Computed values

Compound & Space group & Case & Theory & Result & experiment \\
\hline
LaPt2B & P6222 & - & r²SCAN & density 12.63 g/cm³; energy above competing phases -15 meV/atom; cohesive energy 6.36 eV/atom; states at Fermi level 0.26 per eV per atom & - \\
triclinic CaAl$_2$TaS$_6$ & P$\bar{1}$, triclinic & - & r²SCAN & density 3.44 g/cm³; energy above competing phases 37 meV/atom; cohesive energy 4.96 eV/atom; states at Fermi level 0.09 per eV per atom & - \\
Ti4VNi2Cu & P4/mmm & - & r²SCAN & density 6.24 g/cm³; energy above competing phases 52 meV/atom; cohesive energy 4.77 eV/atom; states at Fermi level 0.99 per eV per atom & - \\
CrGe3 & Pmma & no spin & r²SCAN & density 5.59 g/cm³; cohesive energy 3.59 eV/atom; states at Fermi level 0.332 per eV per atom & - \\
tetragonal Sc$_2$Ag$_3$Sb$_3$ & P4mm, tetragonal & - & r2SCAN+rVV10 & density 7.14 g/cm³; energy above competing phases 26 meV/atom; cohesive energy 3.83 eV/atom; states at Fermi level 0.21 per eV per atom & - \\
In2AlN2 & P21 & - & r²SCAN & density 6.08 g/cm³; energy above competing phases 56 meV/atom; cohesive energy 4.23 eV/atom; states at Fermi level 0.10 per eV per atom & - \\
triclinic PtCu$_2$P$_2$ & P$\bar{1}$, triclinic & - & r2SCAN+rVV10 & density 9.08 g/cm³; energy above competing phases 100 meV/atom; cohesive energy 4.67 eV/atom; states at Fermi level 0.19 per eV per atom & - \\
trigonal Ca$_4$O$_3$ & P$\bar{3}$, trigonal & - & r²SCAN & density 2.83 g/cm³; energy above competing phases 54 meV/atom; cohesive energy 5.11 eV/atom; states at Fermi level 0.15 per eV per atom & - \\
rhombohedral Zn$_2$N & R$\bar{3}$m, rhombohedral & - & r²SCAN & density 5.96 g/cm³; cohesive energy 2.51 eV/atom; states at Fermi level 0.272 per eV per atom & - \\
tetragonal Mn$_4$Co$_4$C & I4/mmm, tetragonal & - & r²SCAN & density 7.61 g/cm³; cohesive energy 4.47 eV/atom; states at Fermi level 0.317 per eV per atom & - \\
triclinic Dy$_2$PdGeO$_6$ & P$\bar{1}$, triclinic & - & r²SCAN & density 7.55 g/cm³; energy above competing phases 52 meV/atom & - \\
monoclinic ScAg$_3$GaBi$_3$ & Pm, monoclinic & - & r2SCAN+rVV10 & density 9.22 g/cm³; energy above competing phases 73 meV/atom; cohesive energy 3.21 eV/atom; states at Fermi level 0.26 per eV per atom & - \\
Cu2Fe2WS5 & P-1 & - & r2SCAN+rVV10 & density 5.65 g/cm³; energy above competing phases 91 meV/atom; cohesive energy 4.70 eV/atom; states at Fermi level 0.17 per eV per atom & - \\
tetragonal Cu$_2$HgRuSe$_4$ & I$\bar{4}$2m, tetragonal & - & r2SCAN+rVV10 & density 6.94 g/cm³; energy above competing phases 196 meV/atom; cohesive energy 3.44 eV/atom; states at Fermi level 0.11 per eV per atom & - \\
monoclinic Fe$_3$NbO$_6$ & Cc, monoclinic & - & r²SCAN & density 5.24 g/cm³; energy above competing phases 87 meV/atom; cohesive energy 5.68 eV/atom & - \\
monoclinic Au$_5$BO$_4$ & P2/c, monoclinic & NSP calculation & r²SCAN & density 12.53 g/cm³; cohesive energy 4.10 eV/atom; states at Fermi level 0.25 per eV per atom & - \\
Tc5RuSb & Pbcm & no spin & r²SCAN & density 10.55 g/cm³; cohesive energy 5.73 eV/atom; states at Fermi level 0.846 per eV per atom & - \\
hexagonal Bi$_2$PN & P$\bar{6}$2m, hexagonal & - & r2SCAN+rVV10 & density 7.55 g/cm³; energy above competing phases 357 meV/atom; cohesive energy 3.19 eV/atom; states at Fermi level 0.39 per eV per atom & - \\
rhombohedral antimony arsenide & R$\bar{3}$m, rhombohedral & - & r2SCAN+D4 & density 5.77 g/cm³; states at Fermi level 0.13 per eV per atom & SbAs (allemontite, R-3m): density 6 g/cm³ \\
Fe2B7 & Pbam & - & r²SCAN & density 4.83 g/cm³; energy above competing phases 15 meV/atom; cohesive energy 5.95 eV/atom; states at Fermi level 0.17 per eV per atom & - \\
trigonal Mg$_2$SbSe$_3$Br & P$\bar{3}$m1, trigonal & - & r2SCAN+rVV10 & density 3.90 g/cm³; energy above competing phases 181 meV/atom; cohesive energy 3.21 eV/atom & - \\
triclinic Ni$_7$Fe$_{22}$O$_{40}$ & P$\bar{1}$, triclinic & - & r2SCAN+U & density 5.16 g/cm³; energy above competing phases 36 meV/atom & - \\
Ni2HfO4 & I41/amd & - & r2SCAN+U & density 8.49 g/cm³ & - \\
hexagonal NbCr$_2$AlC$_2$ & P6$_3$/mmc, hexagonal & - & r²SCAN & density 5.79 g/cm³; energy above competing phases -6 meV/atom; cohesive energy 5.67 eV/atom; states at Fermi level 0.28 per eV per atom & - \\
trigonal YCu$_3$O$_6$ & P$\bar{3}$m1, trigonal & - & r²SCAN & density 5.31 g/cm³; energy above competing phases 132 meV/atom; cohesive energy 4.65 eV/atom & - \\
WMoN4 & C2 & - & r²SCAN & density 5.66 g/cm³; cohesive energy 5.75 eV/atom; states at Fermi level 0.20 per eV per atom & - \\
hexagonal MnFe$_6$Ni & P$\bar{6}$m2, hexagonal & - & r²SCAN & density 7.71 g/cm³; energy above competing phases 222 meV/atom; cohesive energy 4.33 eV/atom; states at Fermi level 0.62 per eV per atom & - \\
cryolite-type Na$_3$CuF$_6$ & P2$_1$/c, monoclinic & - & r²SCAN & density 3.43 g/cm³; energy above competing phases -60 meV/atom; cohesive energy 3.77 eV/atom & - \\
monoclinic Mg$_3$Sb$_2$As$_4$ & C2/m, monoclinic & - & r2SCAN+rVV10 & density 4.70 g/cm³; energy above competing phases 200 meV/atom; cohesive energy 2.83 eV/atom; states at Fermi level 0.04 per eV per atom & - \\
tetragonal Y$_2$Cu$_3$As$_4$ & I4/mmm, tetragonal & - & r2SCAN+rVV10 & density 6.97 g/cm³; energy above competing phases 14 meV/atom; cohesive energy 4.54 eV/atom; states at Fermi level 0.23 per eV per atom & - \\
Zr6Si & Cmme & - & r²SCAN & density 6.26 g/cm³; energy above competing phases 71 meV/atom; cohesive energy 5.83 eV/atom; states at Fermi level 0.60 per eV per atom & - \\
B2S3 & C2 & - & r²SCAN & density 1.70 g/cm³; cohesive energy 4.72 eV/atom & B2S3 (amorphous, vitreous): density 1.55 g/cm³; B2S3 (phase not stated): cohesive energy 4.4 eV per atom (heats of formation) \\